compound  system  functional  remark  result
reaction Rh(CH2CHCHCH2)(Cp)* → Rh(cyclo[CCHCHCHCH])(CH2CHCHCH2)* + H* on Rh(111) precovered with 12.7 H per nm²  1.57 nm² cell  RPBE//rev-vdW-DF2  the barrier may be too high, as the path starts above the reactants' lowest state  energy of the transition state relative to the gas-phase reactant 1.41 eV; energy of the transition state less that on the clean surface, both relative to the gas 1.29 eV
H2O2* dissociation to OOH* + H* on O/Mo(110) with 10.7 O atoms/nm²  1.12 nm² cell  RPBE//rev-vdW-DF2  the layer has a lower arrangement that the search missed; any barrier to entering the layer is left out; only an estimate, as no saddle converged  energy of the transition state relative to the gas-phase reactant 0.92 eV
surface reaction H2O_ads → OH_ads + H_ads on Ru(10-15) with 5.9 × 10¹⁴ cm⁻² of preadsorbed C2H5  1.35 nm² cell  r²SCAN+rVV10//rev-vdW-DF2  the same calculation in rev-vdW-DF2 missed its lab check on clean surfaces' barriers; the layer has a lower arrangement that the search missed; the search may have missed a lower arrangement of the layer; any barrier to entering the layer is left out  energy of the transition state relative to the gas-phase reactant 0.14 eV
reaction Sc(Me-amd)3* → Sc(CH3NC(CH3)NCH2)(Me-amd)2* + H* on Al/Sc-terminated Al3Sc(111) precovered with 10.3 Sc per nm²  2.03 nm² cell, Me-amd: N,N'-dimethylacetamidinate  rev-vdW-DF2  this method missed its lab check on clean surfaces' barriers; the barrier may be too high, as the path starts above the reactants' lowest state; the surface itself rearranges  energy of the transition state relative to the gas-phase reactant -6.45 eV
the reaction MoCl5* → MoCl4* + Cl* on Si-terminated Mo3Si(110) precovered with 14.8 H per nm²  1.35 nm² cell  optB88-vdW//rev-vdW-DF2  the same calculation in rev-vdW-DF2 missed its lab check on clean surfaces' barriers; the layer rearranges into a higher form than its reference, and a lower one may exist; a lower path, on which other bonds change too, may exist; any barrier to entering the layer is left out  energy of the transition state relative to the gas-phase reactant -2.65 eV
the reaction Al(N(CH3)2)3* → Al(N(CH3)2)2* + N(CH3)2* on Al-terminated θ-CuAl2(001) precovered with 2.2 acac per nm²  1.83 nm² cell, acac: acetylacetonate  optB88-vdW//rev-vdW-DF2  the same calculation in rev-vdW-DF2 missed its lab check on clean surfaces' barriers; the layer has a lower arrangement that the search missed; the surface itself rearranges; the layer rearranges into a higher form than its reference, and a lower one may exist  energy of the transition state relative to the gas-phase reactant -0.06 eV; energy of the transition state less that on the clean surface, both relative to the gas 1.89 eV
reaction Ir(EtCp)(chd)* → Ir(chd)* + (EtCp)* on Ir(111) precovered with 3.7 NH per nm²  1.61 nm² cell, chd: 1,3-cyclohexadiene  rev-vdW-DF2  this method missed its lab check on clean surfaces' barriers; the layer has a lower arrangement that the search missed; the search may have missed a lower arrangement of the layer; any barrier to entering the layer is left out; DFT didn't follow the whole path; the saddle is mainly another motion than the bond's breaking  energy of the transition state relative to the gas-phase reactant 0.20 eV
surface step Mo(C6H6)2* → Mo(C6H6)* + C6H6* on Si-terminated tetragonal MoSi2(112) with a preadsorbed Cl coverage of 6.1 nm⁻²  1.65 nm² cell  RPBE//rev-vdW-DF2  the barrier may be too high, as the path starts above the reactants' lowest state; the surface itself rearranges; the layer rearranges into a higher form than its reference, and a lower one may exist; the search may have missed a lower arrangement of the layer; may include a further rebuilding of the surface; only an estimate, as no saddle converged  energy of the transition state relative to the gas-phase reactant 3.45 eV
the reaction Ru(tmm)(CO)3* → Ru(tmm)(CO)2* + CO* on Al-terminated RuAl(100) precovered with 14.9 Al per nm²  1.61 nm² cell, tmm: trimethylenemethane  r²SCAN+rVV10//rev-vdW-DF2  the same calculation in rev-vdW-DF2 missed its lab check on clean surfaces' barriers; the saddle has no imaginary mode on a rigid slab; the surface itself rearranges; the layer is metastable  energy of the transition state relative to the gas-phase reactant -2.63 eV
reaction TiF4* → TiF3* + F* on Al-terminated γ-TiAl(110) precovered with 3.7 CH3CH(CH2)CH3 per nm²  1.37 nm² cell  optB88-vdW//rev-vdW-DF2  the same calculation in rev-vdW-DF2 missed its lab check on clean surfaces' barriers; the surface itself rearranges; may include a further rebuilding of the surface; any barrier to entering the layer is left out  energy of the transition state relative to the gas-phase reactant -1.18 eV
the reaction SiI3N(C(CH3)(NCH3))(CH3)* → Me-amd* + SiI3* on Ni/Si-terminated NiSi(010) (axes b < a < c)  Me-amd: N,N'-dimethylacetamidinate  optB88-vdW//rev-vdW-DF2  the same calculation in rev-vdW-DF2 missed its lab check; the path may rise further; only an estimate, as no saddle converged; further bonds break past the saddle  energy of the transition state relative to the gas-phase reactant -1.61 eV
the reaction Ti(CH3)2Cp2* → Ti(CH2)(CH3)Cp2* + H* on Si-terminated C54-TiSi2(111) precovered with 5.5 I per nm²  1.82 nm² cell  rev-vdW-DF2  this method missed its lab check on clean surfaces' barriers; the layer rearranges into a higher form than its reference, and a lower one may exist  energy of the transition state relative to the gas-phase reactant 0.84 eV; energy of the transition state less that on the clean surface, both relative to the gas 1.03 eV